r2SCAN+rVV10 predicts that orthorhombic Ca2 F6 Pd1 (Cmce) has a calculated band-gap energy of 1.84 eV.
DD-r2SCANH with spin-orbit coupling predicts that orthorhombic F4 Ga1 Tl1 (Pnma) has a calculated band-gap energy of 6.62 eV.
DD-RSH-CAM with spin-orbit coupling gives AgCdInS3 (P1) a calculated band-gap energy of 1.89 eV.
GGA-PBE predicts that cubic Be1 Pt2 (Fm-3m) has a calculated band-gap energy of 0.00 eV.